The ligand transfer F* + Ti(NMe2)4 → NMe2* + TiF(NMe2)3, which hands NMe2 to a top Hf atom (originally bonded to 6 F) on (100) HfF4 (simulation cell with a 1.52 nm² cross-section parallel to the surface) was studied in r2SCAN+rVV10, where its N-Hf separation at the saddle point (bond formed in the reaction) equals 2.05 Å, its Ti-F separation at the saddle point (bond formed in the reaction) equals 2.09 Å, its interatomic Ti-N distance in the activated complex (bond cleaved by the reaction) equals 3.03 Å, its interatomic F-Hf distance in the activated complex (bond cleaved by the reaction) equals 2.02 Å and its lower bound on the imaginary frequency of the first-order saddle point equals 77 cm⁻¹.